Simulation summary

Calculations on a sheet of MgSn2O3 (+2% uniaxial strain along a shortest lattice vector) with DFT-PBE (remark: doubtful) yield a directionally averaged hole effective mass (harmonic mean) of 6.563 mₑ.
Calculations on C8Si7Sn (P3m1) with DFT-PBE yield a directionally averaged hole effective mass (harmonic mean) of 0.614 mₑ.
With DFT-PBE, we obtain for BaCaO6Zr2 (Amm2) (remark: doubtful) a directionally averaged hole effective mass (harmonic mean) of 1.855 mₑ.
Calculations on Sr2PbTiO6 (P4mm) with PBE+rVV10L yield a directionally averaged hole effective mass (harmonic mean) of 1.504 mₑ.
With DFT (LDA), we obtain for Ga4S2SeTe (P3m1) a directionally averaged hole effective mass (harmonic mean) of 0.237 mₑ.
Calculations on W2Mo2Te5SSe2 (Cm) (+2.4% biaxial strain in the (100) plane, other dimensions held) with rVV10 yield a directionally averaged hole effective mass (harmonic mean) of 1.158 mₑ, an E_strain of 13.96 meV/atom and an average of the two in-plane principal stresses (tension taken as positive) of 3.660 GPa.
Calculations on Al2AsP (R3m) with DFT-PBE yield a directionally averaged hole effective mass (harmonic mean) of 0.282 mₑ.
Calculations on BrF5Li6 (P2/m) (at 2 GPa) with DFT-PBE (remark: doubtful) yield a directionally averaged hole effective mass (harmonic mean) of 0.565 mₑ.